Calculated properties

formula & case & functional & remark & result \\
\hline
ruthenium acetylacetonate Ru(acac)3 on hydroxylated α-Al$_{2}$O$_{3}$(0001) with 15.3 bridging OH per nm² & adsorbed as the whole molecule, 0.73 per square nanometre & HSE06-D3//r2SCAN+rVV10 & not checked against measurements & adsorption energy (negative if bound) -1.17 eV \\
Mo(CH2CHCH2)Cp(CO)2 adsorbed on Mo(110) precovered with 2.9 CH2CHCH2 per nm² & simulation cell of 1.75 nm² in the surface plane & rev-vdW-DF2 & this method missed its lab check on clean surfaces; the layer rearranges into a higher form than its reference, and a lower one may exist; an adsorbed state may be short-lived; the search may have missed a lower arrangement of the layer & adsorption energy E$_{ads}$ (negative = bound) -2.40 eV \\
acetylacetone (enol) adsorbed on a free monolayer of WSe2 & adsorbed as the whole molecule, 0.66 per square nanometre & RPBE-D3//r2SCAN+rVV10 & not checked against measurements & adsorption energy (negative if bound) -0.58 eV \\
CH4 adsorbed on bare monoclinic HfO2(001) & coverage 0.95 per nm², intact & rev-vdW-DF2//r2SCAN+rVV10 & the surface is metastable, as it has a lower form & adsorption energy (negative if bound) -0.17 eV \\
ethanol on the clean Co(0001) surface & adsorbed as the whole molecule, 1.19 per square nanometre & vdW-DF2 & the same calculation in r2SCAN+rVV10 missed its lab check & adsorption energy (negative if bound) -0.47 eV \\
Rh(acac)(CO)2 adsorbed on Rh(111) precovered with 5.1 O per nm² & 1.57 nm² cell, acac: acetylacetonate & RPBE//rev-vdW-DF2 & the same calculation in rev-vdW-DF2 missed its lab check on clean surfaces & adsorption energy E$_{ads}$ (negative = bound) 0.11 eV; weakening of adsorption relative to the clean surface (positive if weaker) 0.78 eV \\
adsorbed cyclo[CH(SiH$_{3}$)CHCHCHCH] on the Si-terminated CoSi$_{2}$(111) surface & - & optB88-vdW//rev-vdW-DF2 & the same calculation in rev-vdW-DF2 missed its lab check & adsorption energy E$_{ads}$ (negative = bound) -0.81 eV; formation energy relative to SiH$_{4}$(g), CH$_{4}$(g) and H$_{2}$(g) 5.16 eV \\
CF3 adsorbed on bare Ru(0001) & coverage 0.99 per nm², intact & vdW-DF2 & the same calculation in r2SCAN+rVV10 missed its lab check & adsorption energy (negative if bound) -2.06 eV \\
thiophene adsorbed on bare β-Mo2N(001) & adsorbed as the whole molecule, 0.69 per square nanometre & r2SCAN+rVV10 & this method missed its lab check; the surface is metastable, as it has a lower form & adsorption energy (negative if bound) -2.92 eV \\
Ni(111) with adsorbed H$_{2}$O & - & rev-vdW-DF2 & this method missed its lab check & adsorption energy E$_{ads}$ (negative = bound) -0.44 eV \\
CO on Si-CH$_{3}$-terminated α-cristobalite SiO$_{2}$(101) (4.9 Si-CH$_{3}$ per nm²) & adsorbed as the whole molecule, 0.61 per square nanometre & RPBE-D3//r2SCAN+rVV10 & not checked against measurements; at best metastable, as a reacted form is lower in r2SCAN+rVV10 & adsorption energy (negative if bound) -0.15 eV \\
BuSH adsorbed on W(110), with half a layer of O in threefold hollows (2×1) & adsorbed as the whole molecule, 0.88 per square nanometre & rev-vdW-DF2 & not checked against measurements; at best metastable, as a reacted form is lower in r2SCAN+rVV10 & adsorption energy (negative if bound) -1.24 eV \\
acetylacetone (enol) adsorbed on Si(100)-(2×1), with one F on each dimer atom & coverage 0.85 per nm², intact & RPBE-D3//r2SCAN+rVV10 & not checked against measurements & adsorption energy (negative if bound) -0.46 eV \\
SiF3I adsorbed on Si-terminated C54-TiSi2(111) & - & rev-vdW-DF2 & this method missed its lab check & adsorption energy E$_{ads}$ (negative = bound) -0.32 eV; formation energy (gas-phase reference states: HF, SiH$_{4}$, HI, H$_{2}$) -4.75 eV \\
Al(CH3)2Br adsorbed on Al-terminated Al3Ti(110) & - & r2SCAN+rVV10//rev-vdW-DF2 & the same calculation in rev-vdW-DF2 missed its lab check; an adsorbate has partly split; some starts fell apart, so it may be short-lived & adsorption energy E$_{ads}$ (negative = bound) -1.22 eV; formation energy (reference phases: Al(s), HBr(g), CH$_{4}$(g), H$_{2}$(g)) -1.00 eV \\
CO adsorbed on Ni/Si-terminated NiSi(111) & - & RPBE//rev-vdW-DF2 & the same calculation in rev-vdW-DF2 missed its lab check & adsorption energy E$_{ads}$ (negative = bound) -0.68 eV; formation energy relative to CH$_{4}$(g), H$_{2}$O(g) and H$_{2}$(g) 2.04 eV \\
Hf(NMe2)4 adsorbed on bare β-Ga2O3(010) & adsorbed as the whole molecule, 0.73 per square nanometre & ωB97M-V//r2SCAN+rVV10 & not checked against measurements; partly dissociated, with a bond stretched by over 18%; the surface is metastable, as it has a lower form; a bond of the surface opens & adsorption energy (negative if bound) -5.90 eV \\
atomic Cl adsorbed on fluorinated wurtzite ZnO(10-10), with 11.9 F per nm² & 0.75/nm² coverage & HSE06-D3//r2SCAN+rVV10 & not checked against measurements; the program warned about an electronic state; the gap nearly closes, so it's sensitive to the cell and method; the surface is metastable, as it has a lower form; a bond of the surface opens & adsorption energy (negative if bound) -0.46 eV; adsorption energy E$_{ads}$, with ½ E(Cl$_{2}$) as the adsorbate reference 0.85 eV \\
acetone adsorbed on bare Cu2O(111) & adsorbed as the whole molecule, 0.81 per square nanometre & r2SCAN+rVV10 & - & adsorption energy (negative if bound) -1.31 eV \\
Al(N(CH3)2)(CH3)2 adsorbed on Al-terminated Al3Ta(110) & - & r2SCAN+rVV10//rev-vdW-DF2 & the same calculation in rev-vdW-DF2 missed its lab check; some starts fell apart, so it may be short-lived & adsorption energy E$_{ads}$ (negative = bound) -2.19 eV; formation energy (reference phases: Al(s), CH$_{4}$(g), NH$_{3}$(g), H$_{2}$(g)) 1.02 eV \\
atomic N adsorbed on hydroxylated anatase TiO2(001), with 4.7 terminal OH per nm² & coverage 0.78 per nm² & HSE06-D3//r2SCAN+rVV10 & not checked against measurements; the real surface's reconstruction is left out; at best metastable, as a reacted form is lower in r2SCAN+rVV10; a bond of the surface opens & adsorption energy (negative if bound) -1.38 eV; adsorption energy E$_{ads}$, with ½ E(N$_{2}$) as the adsorbate reference 3.53 eV \\
HCl adsorbed on the (110) facet of tetragonal-phase MoSi$_{2}$ terminated by molybdenum and silicon & - & optB88-vdW//rev-vdW-DF2 & the same calculation in rev-vdW-DF2 missed its lab check; some starts fell apart, so it may be short-lived & adsorption energy E$_{ads}$ (negative = bound) -0.51 eV \\
Sn(NMe2)4 adsorbed on Si0.5Ge0.5(100), with OH on each dimer's Si and H on its Ge, on alternate sides of the row & adsorbed as the whole molecule, 0.82 per square nanometre & ωB97M-V//r2SCAN+rVV10 & not checked against measurements; one random arrangement of the alloy; at best metastable, as a reacted form is lower in r2SCAN+rVV10 & adsorption energy (negative if bound) -1.17 eV \\
MeOH adsorbed on hydroxylated hexagonal La2O3(0001), with 10.0 OH per nm² & adsorbed as the whole molecule, 0.83 per square nanometre & r2SCAN+rVV10 & not checked against measurements; one of several forms of this termination; the surface is metastable, as it has a lower form; a bond of the surface opens & adsorption energy (negative if bound) -1.09 eV \\
Cu(dmap)2 adsorbed on Al-terminated θ-CuAl2(001) precovered with 21.9 Cu per nm² & 1.83 nm² cell, dmap: 1-dimethylamino-2-propoxide & RPBE//rev-vdW-DF2 & the same calculation in rev-vdW-DF2 missed its lab check on clean surfaces; the surface itself rearranges; a bond is so stretched that an adsorbate may be little more than its pieces; the layer has a lower arrangement that the search missed; the layer is metastable & adsorption energy E$_{ads}$ (negative = bound) -1.82 eV \\
CoCp(CO)2 adsorbed on TiN(111), with a full layer of O in the places of the next N, and H on one O in three & adsorbed as the whole molecule, 1.08 per square nanometre & r2SCAN+rVV10 & not checked against measurements; an idealized termination & adsorption energy (negative if bound) -0.98 eV \\
Zr(NEtMe)4 adsorbed on amorphous Si3N4 with 4.3 NH2 and 4.3 NH per nm² & adsorbed as the whole molecule, 0.43 per square nanometre & HSE06-D3//r2SCAN+rVV10 & not checked against measurements; one small patch, and a learned potential made the glass; the surface is metastable, as it has a lower form; a bond of the surface opens & adsorption energy (negative if bound) -1.78 eV \\
CO$_{2}$ on clean Ge(100)-p(2×2) with buckled dimers & adsorbed as the whole molecule, 0.78 per square nanometre & ωB97M-V//r2SCAN+rVV10 & the same calculation in r2SCAN+rVV10 missed its lab check & adsorption energy (negative if bound) -0.31 eV \\
surface-bound N$_{2}$ on silicon-terminated NbSi$_{2}$(10$\bar{1}$2) & - & rev-vdW-DF2 & this method missed its lab check & adsorption energy E$_{ads}$ (negative = bound) -0.45 eV; E$_{f}$ (vs. NH$_{3}$(g), H$_{2}$(g)) 1.24 eV \\
surface-bound AlH$_{2}$I on aluminum-terminated RuAl(100) & - & optB88-vdW//rev-vdW-DF2 & the same calculation in rev-vdW-DF2 missed its lab check & adsorption energy E$_{ads}$ (negative = bound) -2.59 eV; formation energy with Al(s), HI(g) and H$_{2}$(g) as reference states -2.83 eV \\
cyclo[CH$_{2}$CH$_{2}$CH$_{2}$CH$_{2}$CH$_{2}$CH$_{2}$CHCH] on Si-terminated PtSi(011) (axes b < a < c) & - & r2SCAN+rVV10//rev-vdW-DF2 & the same calculation in rev-vdW-DF2 missed its lab check & adsorption energy E$_{ads}$ (negative = bound) -2.23 eV; E$_{f}$ (vs. CH$_{4}$(g), H$_{2}$(g)) 5.50 eV \\
Cl adatom on clean AlN(10$\bar{1}$0) & 1.08/nm² coverage & ωB97M-V//r2SCAN+rVV10 & not checked against measurements & adsorption energy (negative if bound) -2.99 eV; adsorption energy E$_{ads}$, with ½ E(Cl$_{2}$) as the adsorbate reference -1.74 eV \\